Simulation summary

At the r²SCAN+rVV10 shifted to the HSE06 gap level, C4H4N6O2 in P21/c, #14 shows a computed onset above band gap of 0.05 eV, an onset of direct absorption at 10 per μm of 4.59 eV, a direct absorption at 589 nm of 0.00 per μm and an efficiency of an ideal solar cell 0.5 μm thick by direct absorption of 7.2 %.